Simulation summary

Crystal & Symmetry & Case & Method & Distance between Sn and its nearest neighbor Se in the +1 charge state [Å] & off-centre displacement of the Sn atom at charge +1 [Å] & Distance between Sn and its nearest neighbor Se in the 0 charge state [Å] & off-centre displacement of the Sn atom at charge 0 [Å] \\
\hline
tetragonal ordered Mg$_{0.5}$Zn$_{0.5}$Se & #115 & tin-on-zinc substitution (Sn$_\text{Zn}$), alloy with an ordered atomic arrangement & HSE06 & 2.67 & 0.01 & 2.81 & 0.03 \\